Formula; Case; Method; Remark; Binding energy (positive if bound) relative to interstitial H 4.7 Å into the amorphous InGaZnO4, Fermi level at the CBM of amorphous InGaZnO4 [eV]
substitutional N on an O site with added H near the amorphous Al2O3/amorphous InGaZnO4 interface; 0.2 Å deep in a-InGaZnO4, measured from interface 1; HSE; "one site in one model; includes a wider rearrangement of the stack; not checked against measurements"; 0.86